DD-r2SCAN + one-dimensional multiphonon theory with HSE06 coupling run on monoclinic hafnium dioxide, Mo_{Hf} defect, total magnetization (μB): 0 for q = +2, 1 for q = +1 (remark: the host also self-traps holes; other routes probably dominate; depends on where the coupling is taken; such values missed their lab check badly, and real capture can be far faster) finished: hole capture cross section by direct multiphonon emission at 300 K for the defect in charge state +1 = 2.2e-24 cm²